DFT results

PtSe₄V (space group P3̄m1, trigonal) was studied in PBE+D3(BJ), where its magnetization M equals 0.21 μ_B/atom.
CsF₆KNi₂ (space group P4/mmm, tetragonal) was studied in PBE+U, where its magnetization M equals 0.00 μ_B/atom.
MnNi₃O₄ (space group P2/m, monoclinic) (under biaxial strain of +2% in the (001) plane) was studied in r²SCAN, where its magnetization M equals 0.00 μ_B/atom.
MnNiP2 (space group P-3m1) was studied in GGA-PBEsol, where its magnetization M equals 0.40 μ_B/atom.